Calculated properties

1. clean Ni(111) surface, recoil ejection of Ni from the surface, kick along the outward normal to the Ni atom, which has 9 Ni-Ni bonds to the surface and is outermost, 0.62 nm² cell at 0 K, one trajectory after a recoil of 6.479 eV: r2SCAN molecular dynamics height of the Ni atom above its initial position at 119.49 fs 3.51 Å, height of the Ni atom above its initial position at 159.71 fs 4.05 Å